According to DFT (PBEsol), Zr3TiBi2As2 in P3m1 (on the lattice of Zr3TiBi2P2) has a lowest optical phonon at the zone centre (negative if imaginary) of 76.34 cm⁻¹.

At the LC-ωPBE level, zinc-blende ZnS in F-43m shows a calculated band gap of 8.2 eV. Measurements on it find a band gap of 3.84 eV (β, zincblende).

According to DFT (PBEsol), AlBiO₃ in C2/m, monoclinic (biaxially strained by -1% in the (001) plane) has an energy relative to the unstrained cell of 1.227 meV/atom and a mean in-plane stress, positive in tension of -1.600 GPa.

At the r2SCAN meta-GGA level, In₂Ga₂AlAs₅ in I4̄m2, tetragonal shows a volume of 25 Å³/atom.

At the r2SCAN meta-GGA level, ordered AlP₀.₅Sb₀.₅ in R3m, rhombohedral ([0001] axis strained uniaxially by +1.5%) shows a lowest optical phonon at the zone centre (negative if imaginary) of 48.57 cm⁻¹.

At the r2SCAN meta-GGA level, IrCu8 in I4/mmm shows a lattice constant a of 7.627 Å, a lattice constant c of 3.656 Å, a density of 10.94 g/cm³, a mean distance to the nearest neighbour of 2.516 Å, a shortest distance from Ir to its first shell of neighbours of 2.565 Å and a longest distance from Ir to its first shell of neighbours of 2.584 Å.

At the PET-OMat-S (machine-learned potential) level, MoIr₅ in Cmmm, orthorhombic shows a bulk modulus of 327 GPa.

At the r2SCAN meta-GGA level, Pd₂CuIn in P4/mmm, tetragonal shows an elastic Debye temperature of 312.4 K.

At the MACE-MPA-0 (machine-learned potential) level, Ti₂TaSn in Cmcm, orthorhombic shows a shear modulus (Hill average) of 63.24 GPa, a Young's modulus (Hill average) of 165.6 GPa, a Poisson's ratio (Hill average) of 0.309, a longitudinal speed of sound in a polycrystal of 5.001 km/s, a transverse speed of sound in a polycrystal of 2.630 km/s and an elastic Debye temperature of 334.4 K.

At the PET-OMAD-S (machine-learned potential) level, Hf₂ScN in P6₃/mmc, hexagonal ([112̄0] axis strained uniaxially by -1.2%) (remark: without LO-TO splitting) shows a highest zone-center phonon of 511 cm-1.

According to DFT-LDA, PtCd₃ in P4/mmm, tetragonal (in the unit cell of PtAu₃) (remark: doubtful) has a mean Fermi velocity of 8.927 10⁵ m/s.

According to r2SCAN meta-GGA, CrCo₅ in P6̄2m, hexagonal (remark: doubtful) has a volume of 11 Å³/atom.

At the r2SCAN meta-GGA level, In₃GaAs₃Sb in R3m, rhombohedral shows a formation energy of -0.4 eV/atom.

According to HSE06 hybrid DFT, Cd₄SbAsI₂ in I4̄, tetragonal has a lowest optical phonon at the zone centre (negative if imaginary) of 25.72 cm⁻¹.

According to PET-OMAD-S+D3(BJ) (machine-learned potential), In₂AlP₂As in I4̄m2, tetragonal has a formation energy of -0.2 eV/atom.

At the DD-RSH-CAM level, ScCuOS in P4/nmm (at 5 GPa) shows a calculated smallest direct gap of 3.360 eV.

According to DFT (PBEsol), Ge₆SiC in P3m1, trigonal ((0001) in-plane biaxial strain of +1.5%, no out-of-plane cell relaxation) (remark: without LO-TO splitting) has a highest zone-center phonon of 622 cm-1.

According to r2SCAN+D3(BJ), TaPtSe₃Te in Cm, monoclinic (biaxially strained by -2.4% in the (100) plane) has a lowest optical phonon at the zone centre (negative if imaginary) of 72.93 cm⁻¹.

At the HSE06 hybrid DFT level, SrCaBiI in R3m, rhombohedral shows a calculated smallest direct gap of 1.653 eV and a hole mass (harmonic mean over directions) of 0.398 m_e.

At the Stillinger-Weber (force field) level, CdZn₅STe₅ in Cm, monoclinic shows a bulk modulus of 61 GPa.

According to r2SCAN meta-GGA, Pb4GeSn3 in Cmm2 has a calculated band gap of 0.0 eV.

According to DFT-LDA, CrFe₂Pd₂ in I4/mmm, tetragonal (at 1.5 GPa) (remark: doubtful) has a calculated band gap of 0.0 eV.

According to PET-OMat-S (machine-learned potential), MgHgZn₂Se₄ in R3m, rhombohedral (remark: without LO-TO splitting) has a highest zone-center phonon of 292 cm-1.

At the r2SCAN meta-GGA level, LuYBi₂ in C2/m, monoclinic shows a volume of 31 Å³/atom.

According to SevenNet-0 (machine-learned potential), Sc₄S₇O in Cm, monoclinic (remark: doubtful: it relaxed to a cell whose proportions differ from the given one's by over 8%) has a formation energy of -1.6 eV/atom.

At the HSEsol level, L12 Mn₃Ge (biaxially strained by +1% in the (001) plane) (remark: doubtful) shows a volume of 16 Å³/atom.

At the r2SCAN meta-GGA level, Fr2NbOF5 in I4mm shows a lattice constant a of 6.465 Å, a lattice constant c of 9.902 Å, a density of 5.216 g/cm³, a mean distance to the nearest neighbour of 2.217 Å, a shortest distance from F to its first shell of neighbours of 1.956 Å and a longest distance from F to its first shell of neighbours of 2.088 Å.

At the DFT (PBEsol) level, AgAlSiO4 in I-4 shows a formation energy of -2.3 eV/atom.

At the r2SCAN meta-GGA level, PbGe₃Se₂Te₂ in Cm, monoclinic (remark: doubtful) shows a hole mass (harmonic mean over directions) of 0.315 m_e.

According to DFT (PBEsol), YNi2GeSb in Fmm2 has a volume of 17 Å³/atom.

According to HISS+SOC, Hg2ZnSSe2 in Imm2 has an electron effective mass of 0.09 m_e.

According to r2SCAN meta-GGA, CsRb₂TaSe₄ in I4̄2m, tetragonal has a lowest optical phonon at the zone centre (negative if imaginary) of 31.94 cm⁻¹, a mean electronic relative permittivity of 3.675, a long-wavelength refractive index (mean over directions) of 1.917 and a birefringence (extraordinary less ordinary index) of 0.025.